Relaxed structures from a DFT study of HCO adsorbed on Ru(0001) precovered with 5.9 O per nm²

They can include metastable forms and reference structures, such as a clean host or a free molecule. Learned potentials proposed many of the starting structures, and made any amorphous part.

A slab (CHO7Ru64), relaxed in rev-vdW-DF2 with the first 32 atoms held:
73
Lattice="10.8425 0 0 -5.4212 9.3898 0 0 0 22.5" pbc="T T F"
Ru 0 1.565 6
Ru 2.711 1.565 6
Ru 5.421 1.565 6
Ru 8.132 1.565 6
Ru -1.355 3.912 6
Ru 1.355 3.912 6
Ru 4.066 3.912 6
Ru 6.777 3.912 6
Ru -2.711 6.26 6
Ru 0 6.26 6
Ru 2.711 6.26 6
Ru 5.421 6.26 6
Ru -4.066 8.607 6
Ru -1.355 8.607 6
Ru 1.355 8.607 6
Ru 4.066 8.607 6
Ru 1.355 0.783 8.138
Ru 4.066 0.783 8.138
Ru 6.777 0.783 8.138
Ru 9.487 0.783 8.138
Ru 0 3.13 8.138
Ru 2.711 3.13 8.138
Ru 5.421 3.13 8.138
Ru 8.132 3.13 8.138
Ru -1.355 5.477 8.138
Ru 1.355 5.477 8.138
Ru 4.066 5.477 8.138
Ru 6.777 5.477 8.138
Ru -2.711 7.825 8.138
Ru 0 7.825 8.138
Ru 2.711 7.825 8.138
Ru 5.421 7.825 8.138
Ru -4.067 8.599 10.242
Ru 1.363 8.594 10.242
Ru 0.007 1.587 10.311
Ru 2.699 1.586 10.284
Ru 5.434 1.579 10.278
Ru 8.121 1.578 10.296
Ru -1.344 3.897 10.259
Ru 1.361 3.886 10.257
Ru 4.066 3.906 10.252
Ru 6.78 3.887 10.284
Ru -2.699 6.277 10.262
Ru -0.02 6.274 10.278
Ru 2.721 6.28 10.3
Ru 5.411 6.283 10.281
Ru -1.35 8.576 10.285
Ru 4.071 8.59 10.259
Ru 4.059 0.801 12.315
Ru 6.77 5.509 12.295
Ru 1.374 0.837 12.375
Ru 9.492 0.838 12.374
Ru 6.76 0.877 12.389
Ru 0.018 3.085 12.445
Ru 2.674 3.099 12.44
Ru 5.511 3.102 12.385
Ru 8.051 3.088 12.39
Ru -1.391 5.536 12.357
Ru 1.357 5.527 12.364
Ru 4.095 5.532 12.365
Ru 2.721 7.778 12.443
Ru 5.401 7.786 12.44
Ru -2.657 7.777 12.46
Ru -0.043 7.77 12.458
O -1.454 3.945 13.572
O 4.16 3.932 13.559
O 1.351 4.024 13.647
O -4.046 8.665 13.593
O 1.339 8.683 13.586
O 4.064 8.702 13.63
C -1.348 8.3 14.063
O 4.067 0.185 14.293
H -1.346 7.646 14.955

A slab (CHO7Ru64), relaxed in rev-vdW-DF2 with the first 32 atoms held:
73
Lattice="10.8425 0 0 -5.4212 9.3898 0 0 0 22.5" pbc="T T F"
Ru 0 1.565 6
Ru 2.711 1.565 6
Ru 5.421 1.565 6
Ru 8.132 1.565 6
Ru -1.355 3.912 6
Ru 1.355 3.912 6
Ru 4.066 3.912 6
Ru 6.777 3.912 6
Ru -2.711 6.26 6
Ru 0 6.26 6
Ru 2.711 6.26 6
Ru 5.421 6.26 6
Ru -4.066 8.607 6
Ru -1.355 8.607 6
Ru 1.355 8.607 6
Ru 4.066 8.607 6
Ru 1.355 0.783 8.138
Ru 4.066 0.783 8.138
Ru 6.777 0.783 8.138
Ru 9.487 0.783 8.138
Ru 0 3.13 8.138
Ru 2.711 3.13 8.138
Ru 5.421 3.13 8.138
Ru 8.132 3.13 8.138
Ru -1.355 5.477 8.138
Ru 1.355 5.477 8.138
Ru 4.066 5.477 8.138
Ru 6.777 5.477 8.138
Ru -2.711 7.825 8.138
Ru 0 7.825 8.138
Ru 2.711 7.825 8.138
Ru 5.421 7.825 8.138
Ru -0.005 1.565 10.246
Ru 5.422 1.555 10.249
Ru 8.131 1.552 10.25
Ru -2.699 6.248 10.249
Ru 2.702 6.253 10.236
Ru 2.719 1.545 10.288
Ru -1.343 3.932 10.294
Ru 1.341 3.935 10.287
Ru 4.08 3.917 10.28
Ru 6.758 3.927 10.29
Ru 0.004 6.243 10.256
Ru 5.426 6.241 10.283
Ru -4.053 8.624 10.275
Ru -1.371 8.622 10.291
Ru 1.378 8.618 10.306
Ru 4.04 8.639 10.293
Ru 2.696 3.152 12.298
Ru 5.422 7.837 12.309
Ru 3.985 0.732 12.386
Ru 1.451 0.754 12.386
Ru 6.78 0.753 12.435
Ru 0.028 3.175 12.367
Ru 5.39 3.223 12.386
Ru 8.132 3.176 12.358
Ru -1.335 5.426 12.439
Ru 1.32 5.436 12.437
Ru 4.146 5.43 12.38
Ru 6.699 5.425 12.381
Ru -2.734 7.914 12.383
Ru 0.011 7.869 12.372
Ru 2.74 7.865 12.448
Ru 9.444 0.775 12.509
O 0.141 1.618 13.587
O 5.309 1.605 13.561
O 2.791 6.183 13.584
O -2.807 6.296 13.552
O -0.01 6.365 13.646
O 8.076 1.72 13.672
C 3.852 8.698 14.076
O 4.955 8.073 14.313
H 3.272 9.055 14.95

A slab (CHO7Ru64), relaxed in rev-vdW-DF2 with the first 32 atoms held:
73
Lattice="10.8425 0 0 -5.4212 9.3898 0 0 0 22.5" pbc="T T F"
Ru 0 1.565 6
Ru 2.711 1.565 6
Ru 5.421 1.565 6
Ru 8.132 1.565 6
Ru -1.355 3.912 6
Ru 1.355 3.912 6
Ru 4.066 3.912 6
Ru 6.777 3.912 6
Ru -2.711 6.26 6
Ru 0 6.26 6
Ru 2.711 6.26 6
Ru 5.421 6.26 6
Ru -4.066 8.607 6
Ru -1.355 8.607 6
Ru 1.355 8.607 6
Ru 4.066 8.607 6
Ru 1.355 0.783 8.138
Ru 4.066 0.783 8.138
Ru 6.777 0.783 8.138
Ru 9.487 0.783 8.138
Ru 0 3.13 8.138
Ru 2.711 3.13 8.138
Ru 5.421 3.13 8.138
Ru 8.132 3.13 8.138
Ru -1.355 5.477 8.138
Ru 1.355 5.477 8.138
Ru 4.066 5.477 8.138
Ru 6.777 5.477 8.138
Ru -2.711 7.825 8.138
Ru 0 7.825 8.138
Ru 2.711 7.825 8.138
Ru 5.421 7.825 8.138
Ru -4.06 8.602 10.229
Ru 1.361 8.603 10.23
Ru 0.01 1.584 10.296
Ru 2.692 1.578 10.289
Ru 5.438 1.577 10.288
Ru 8.118 1.584 10.295
Ru -1.35 3.892 10.272
Ru 1.36 3.887 10.256
Ru 4.072 3.895 10.262
Ru 6.778 3.889 10.256
Ru -2.707 6.28 10.275
Ru -0.006 6.279 10.275
Ru 2.714 6.277 10.287
Ru 5.418 6.276 10.286
Ru -1.351 8.578 10.286
Ru 4.071 8.586 10.291
Ru 4.065 0.806 12.331
Ru 9.484 0.814 12.312
Ru 1.341 0.827 12.372
Ru 6.787 0.828 12.372
Ru 0.021 3.086 12.44
Ru 2.69 3.092 12.436
Ru 5.448 3.09 12.434
Ru 8.115 3.088 12.443
Ru -1.359 5.54 12.356
Ru 1.352 5.513 12.358
Ru 6.777 5.514 12.359
Ru 4.065 5.578 12.384
Ru 2.788 7.783 12.394
Ru 5.35 7.787 12.39
Ru -2.664 7.77 12.458
Ru -0.043 7.776 12.459
O -1.35 3.974 13.598
O 1.363 3.984 13.631
O 4.072 3.973 13.578
O 6.778 3.986 13.633
O -4.136 8.634 13.569
O 1.435 8.633 13.57
C -1.347 8.294 14.065
O 4.063 0.178 14.304
H -1.349 7.633 14.954

A slab (CHO7Ru64), relaxed in rev-vdW-DF2 with the first 32 atoms held:
73
Lattice="10.8425 0 0 -5.4212 9.3898 0 0 0 22.5" pbc="T T F"
Ru 0 1.565 6
Ru 2.711 1.565 6
Ru 5.421 1.565 6
Ru 8.132 1.565 6
Ru -1.355 3.912 6
Ru 1.355 3.912 6
Ru 4.066 3.912 6
Ru 6.777 3.912 6
Ru -2.711 6.26 6
Ru 0 6.26 6
Ru 2.711 6.26 6
Ru 5.421 6.26 6
Ru -4.066 8.607 6
Ru -1.355 8.607 6
Ru 1.355 8.607 6
Ru 4.066 8.607 6
Ru 1.355 0.783 8.138
Ru 4.066 0.783 8.138
Ru 6.777 0.783 8.138
Ru 9.487 0.783 8.138
Ru 0 3.13 8.138
Ru 2.711 3.13 8.138
Ru 5.421 3.13 8.138
Ru 8.132 3.13 8.138
Ru -1.355 5.477 8.138
Ru 1.355 5.477 8.138
Ru 4.066 5.477 8.138
Ru 6.777 5.477 8.138
Ru -2.711 7.825 8.138
Ru 0 7.825 8.138
Ru 2.711 7.825 8.138
Ru 5.421 7.825 8.138
Ru 2.713 6.255 10.244
Ru 0 1.583 10.293
Ru 2.712 1.58 10.313
Ru 5.419 1.583 10.299
Ru 8.132 1.588 10.267
Ru -1.35 3.897 10.259
Ru 1.355 3.896 10.263
Ru 4.074 3.896 10.263
Ru 6.776 3.898 10.258
Ru -2.715 6.285 10.3
Ru 0.009 6.275 10.282
Ru 5.407 6.278 10.288
Ru -4.055 8.597 10.251
Ru -1.355 8.598 10.253
Ru 1.365 8.588 10.274
Ru 4.074 8.588 10.266
Ru 6.812 0.796 12.332
Ru 9.472 0.807 12.298
Ru 1.327 0.841 12.378
Ru 4.086 0.837 12.38
Ru 0.011 3.094 12.441
Ru 2.715 3.09 12.448
Ru 5.411 3.101 12.434
Ru 8.143 3.106 12.42
Ru -1.363 5.524 12.36
Ru 6.776 5.527 12.363
Ru 1.341 5.57 12.374
Ru 4.067 5.598 12.387
Ru -2.71 7.78 12.434
Ru 0.04 7.772 12.376
Ru 2.708 7.843 12.447
Ru 5.374 7.784 12.391
O -1.349 3.98 13.61
O 1.369 3.999 13.607
O 4.066 4.016 13.6
O 6.781 3.968 13.602
O -4.15 8.659 13.591
O -1.268 8.66 13.586
C 2.25 8.585 14.249
O 7.1 0.312 14.394
H 2.501 8.036 15.183

A slab (CHO7Ru64), relaxed in rev-vdW-DF2 with the first 32 atoms held:
73
Lattice="10.8425 0 0 -5.4212 9.3898 0 0 0 22.5" pbc="T T F"
Ru 0 1.565 6
Ru 2.711 1.565 6
Ru 5.421 1.565 6
Ru 8.132 1.565 6
Ru -1.355 3.912 6
Ru 1.355 3.912 6
Ru 4.066 3.912 6
Ru 6.777 3.912 6
Ru -2.711 6.26 6
Ru 0 6.26 6
Ru 2.711 6.26 6
Ru 5.421 6.26 6
Ru -4.066 8.607 6
Ru -1.355 8.607 6
Ru 1.355 8.607 6
Ru 4.066 8.607 6
Ru 1.355 0.783 8.138
Ru 4.066 0.783 8.138
Ru 6.777 0.783 8.138
Ru 9.487 0.783 8.138
Ru 0 3.13 8.138
Ru 2.711 3.13 8.138
Ru 5.421 3.13 8.138
Ru 8.132 3.13 8.138
Ru -1.355 5.477 8.138
Ru 1.355 5.477 8.138
Ru 4.066 5.477 8.138
Ru 6.777 5.477 8.138
Ru -2.711 7.825 8.138
Ru 0 7.825 8.138
Ru 2.711 7.825 8.138
Ru 5.421 7.825 8.138
Ru 1.356 3.896 10.241
Ru -0.001 1.592 10.3
Ru 2.712 1.587 10.282
Ru 5.416 1.573 10.255
Ru 8.123 1.583 10.288
Ru -1.343 3.903 10.253
Ru 4.065 3.893 10.272
Ru 6.781 3.898 10.267
Ru -2.71 6.276 10.297
Ru -0.007 6.276 10.315
Ru 2.708 6.273 10.291
Ru 5.425 6.283 10.267
Ru -4.063 8.593 10.259
Ru -1.352 8.582 10.265
Ru 1.363 8.582 10.258
Ru 4.067 8.592 10.257
Ru 4.101 5.493 12.326
Ru 6.752 5.497 12.305
Ru 1.349 0.836 12.365
Ru 4.059 0.83 12.353
Ru 9.488 0.834 12.362
Ru 6.776 0.884 12.384
Ru 0.013 3.08 12.438
Ru 5.439 3.085 12.401
Ru 8.053 3.088 12.389
Ru -1.389 5.535 12.38
Ru 1.369 5.524 12.379
Ru -2.7 7.784 12.441
Ru 0 7.781 12.448
Ru 2.702 7.786 12.435
Ru 5.428 7.796 12.421
Ru 2.76 3.081 12.463
O -1.452 3.953 13.573
O 1.383 3.993 13.618
O -4.06 8.673 13.606
O -1.347 8.678 13.625
O 1.36 8.696 13.6
O 4.068 8.662 13.6
C 4.208 3.593 14.029
O 4.162 4.868 14.289
H 4.189 2.925 14.913
